Crystal  Space group  Functional  Calculated E_gap [eV]
Br4CuIMg2  P21/m, no. 11  hybrid DFT (HSE06)  3.24
Ce3N2O2Te  P-4m2, no. 115  hybrid DFT (HSE06)  1.50
MgNa4O12W3  Cc, no. 9  hybrid DFT (HSE06)  6.15
PtRhO2  R-3m  DFT (r2SCAN)  0.00